DFT results

YTi6Sn4 (R-3m), (10-11) surface, 14.5 Å film by LDA → density of states within about 0.2 eV of the Fermi level 1.305 states/eV per atom
In₄ZnCa, thin (110)-oriented layer, ~13 Å thick, indexed on the ordered crystal's axes by GGA-PBEsol → density of states within about 0.2 eV of the Fermi level 0.400 states/eV per atom
Mo₂Ti₂NbS₁₀ (Cm), two-dimensional structure, 1 ML by HSE06+D3(BJ) → density of states within about 0.2 eV of the Fermi level 0.328 states/eV per atom
CoTeS (P3m1), two-dimensional structure, layer count 4 by r²SCAN → density of states within about 0.2 eV of the Fermi level 0.475 states/eV per atom